First-principles data

- BaSbSe2F [P-1]: AMSET without the carriers' screening of phonons (r2SCAN's bands fitted to HSE06's, with spin-orbit coupling) mobility of holes at 600 K by AMSET 1 cm²/(V s), peak power factor with holes at 600 K by AMSET 2.5 μW/(cm K²), Seebeck coefficient with 10¹⁹ holes per cm³ at 600 K by AMSET 544 μV/K, peak figure of merit with holes at 600 K for an assumed lattice 0.14, mobility of holes at 600 K by AMSET along the second-best axis 1 cm²/(V s), rate at which polar phonons scatter holes in the pure crystal at 600 K 498.1 per ps
- Mg2HgCdSe4 [I-42m]: AMSET without the carriers' screening of phonons (r2SCAN's bands fitted to HSE06's, with spin-orbit coupling) mobility of holes at 600 K by AMSET 6 cm²/(V s), peak power factor with holes at 600 K by AMSET 7.1 μW/(cm K²), Seebeck coefficient with 10¹⁹ holes per cm³ at 600 K by AMSET 439 μV/K, peak figure of merit with holes at 600 K for an assumed lattice 0.31, mobility of holes at 600 K by AMSET along the second-best axis 6 cm²/(V s), rate at which polar phonons scatter holes in the pure crystal at 600 K 288.1 per ps